Calculated properties

crystal & symmetry & method & result \\
\hline
NaBiTi2O6 & R3 & HSE & ε_inf 5.33; frequency of the softest optical mode at the Brillouin-zone center 80 1/cm; highest optical phonon frequency for q → 0 including the nonanalytic term 853 1/cm \\
RbCdScTe3 (rubidium cadmium scandium telluride) & R-3m, No. 166 & r²SCAN & ε_inf 6.87; frequency of the lowest-lying optical mode 19 1/cm; highest optical phonon frequency for q → 0 including the nonanalytic term 231 1/cm; highest principal index of refraction 2.73; largest principal component of the Born dynamical charge on scandium 4.60 e \\